{"compound": "a single Cu adatom at a close-packed step, with Ge in every second site of its edge, of Cu(100)", "method": "r2SCAN+rVV10", "remark": "this method missed its lab check on metal adatoms; the added element's arrangement is assumed", "adsorption energy at the step's foot, from the free atom (negative if bound) [eV]": -3.755}
{"compound": "single Ir adatom at an A-type step on Ir(111) with Co in every other edge site", "method": "PBEsol", "remark": "the same calculation in r2SCAN+rVV10 missed its lab check on metal adatoms; the adatom is metastable, as it's lower once it enters or rearranges the surface; the added element's arrangement is assumed", "adsorption energy at the step's foot, from the free atom (negative if bound) [eV]": -7.719}
{"compound": "single Ru adatom at a B step (with a triangular microfacet) of Ru(0001), with Mn in every third edge site", "method": "PBEsol", "remark": "the same calculation in r2SCAN+rVV10 missed its lab check on metal adatoms; functionals disagree on its spin; the added element's arrangement is assumed", "adsorption energy at the step's foot, from the free atom (negative if bound) [eV]": -6.845}